DFT results

[r2SCAN+U] RbK2MoO4 in Fmm2: electron effective mass along b = 2.7 m_0, electron effective mass along the a axis = 3.7 m_0, electron mass parallel to the c-axis = 4.5 m_0
[r2SCAN] Zn2SeS in R3m: me* in the ab plane = 0.17 m_0, electron mass parallel to the c-axis = 0.18 m_0
[r2SCAN+rVV10] zinc gallium telluride in P-42m, tetragonal: me* in the ab plane = 0.33 m_0, electron mass parallel to the c-axis = 0.23 m_0
[r2SCAN+U] PbCo2As2O8 in R-3, rhombohedral: me* in the ab plane = 0.62 m_0, electron mass parallel to the c-axis = 0.83 m_0
[r2SCAN] Y4Ba3O9 in R32, rhombohedral: me* in the ab plane = 1.5 m_0, electron mass parallel to the c-axis = 0.75 m_0
[r2SCAN+rVV10] Ca4GeSe5 in I4, tetragonal: me* in the ab plane = 0.47 m_0, electron mass parallel to the c-axis = 0.40 m_0
[r2SCAN+rVV10] BaIn2Se2S2 in Cccm: electron effective mass along the a axis = 0.20 m_0, electron mass parallel to the c-axis = 0.36 m_0, electron effective mass along b = 0.44 m_0
[r2SCAN+rVV10] AgK5P2 in P6_3/mmc, hexagonal: me* in the ab plane = 0.34 m_0, electron mass parallel to the c-axis = 0.21 m_0
[r2SCAN] SnScCsF6 in P3, trigonal: me* in the ab plane = 1.3 m_0, electron mass parallel to the c-axis = 1.9 m_0
[r2SCAN+rVV10] SrCdSbBr in R-3m: me* in the ab plane = 0.087 m_0, electron mass parallel to the c-axis = 21 m_0
[r2SCAN] Sr2AgMoO6 in P21/c: electron effective mass at 16° from the c axis = 0.79 m_0, electron effective mass along b = 0.99 m_0, effective electron mass at 16° to the a* axis = 1.3 m_0
[r2SCAN+rVV10] CdLiCs2Br5 in Cmc2_1, orthorhombic: electron effective mass along the a axis = 0.39 m_0, electron effective mass along b = 0.52 m_0, electron mass parallel to the c-axis = 0.58 m_0